ScPS4 [P-1], sheet, 2 layers by HISS (remark: doubtful: the result may have an error that comes from the set-up or the analysis) -> average electron effective mass 0.95 m_0
Mg₅Se₃STe [No. 8] by PBEsol (remark: doubtful) -> average electron effective mass 0.28 m_0
Hf₂TiO₆ [No. 136] by HLE17 (remark: doubtful) -> average electron effective mass 2.28 m_0
MgCdHg₃Te₅ [No. 44] by AM05 (remark: doubtful: the gap is so narrow that the bands may be inverted) -> average electron effective mass 0.02 m_0
In₇GaAl₂P₆As₄ [No. 5] by PBEsol (remark: doubtful: it relaxed to a cell whose proportions differ from the given one's by over 8%) -> average electron effective mass 0.05 m_0
ScSb₅Se₃Te₆ [No. 8] by rVV10 -> average electron effective mass 0.33 m_0
uranyl fluoride [No. 166], 2D form, 2 layers thick by HSE06+D3(BJ) (remark: doubtful) -> average electron effective mass 5.16 m_0
BiSb₅SeTe₈ [No. 8], 2D form, 2 layers thick by LDA -> average electron effective mass 0.09 m_0
LiAgAlGaS4 [I-4] by PBEsol -> average electron effective mass 0.26 m_0
LaSeO [No. 64] by PBEsol -> average electron effective mass 0.46 m_0
B₂NP [No. 26] by HLE17 (remark: doubtful) -> average electron effective mass 0.37 m_0
MgCdSe₂ [No. 115] by LDA -> average electron effective mass 0.12 m_0